Simulation summary

Compound; Case; Theory; Remark; Result
vertically stacked bilayer of PtSSe over HfS2 (PtSSe ordered Se-Pt-S from below) in AbC CbA stacking; stacking sequence read from the bottom up, capital letters denote anions, lattice-matched by strain; rev-vdW-DF2; "not checked against measurements; sensitive to the choice of valence shells"; "E − E(AbC AcB) 72.60 meV per unit cell; vdW gap d_vdW (atomic plane to atomic plane) 3.596 Å"
PtSSe over SnS2 (Se, Pt and S planes from the bottom up) at the AbC AcB/AbC BaC midpoint stacking; stacking sequence read from the bottom up, capital letters denote anions, lattice-matched by strain; HSE06-D3(BJ) on r²SCAN+rVV10 geometries; "not checked against measurements; sensitive to the layer spacing, which this method didn't relax"; E − E(AbC AcB) 31.61 meV per unit cell